{"compound": "acetone adsorbed on bare monoclinic ZrO2(-111)", "system": "coverage 0.75 per nm², intact", "method": "r2SCAN+rVV10", "remark": "a bond of the surface opens", "substrate deformation energy E_def,sub [eV]": 1.60, "adsorbate distortion energy [eV]": 1.93, "ΔE_int of the deformed adsorbate and slab [eV]": -5.17, "change in nonlocal dispersion energy on adsorption [eV]": -0.34}
{"compound": "DMA on the clean TiC(100) surface", "system": "coverage 0.82 per nm², intact", "method": "r2SCAN+rVV10", "substrate deformation energy E_def,sub [eV]": 0.10, "adsorbate distortion energy [eV]": 0.02, "ΔE_int of the deformed adsorbate and slab [eV]": -1.27, "change in nonlocal dispersion energy on adsorption [eV]": -0.31}